First-principles data

Q: What does a switching path (energies and Berry phases in r2SCAN) give for rhombohedral NbDyPb2O6 in No. 146?
A: The theoretical polarization switching field is 5.1 MV/cm.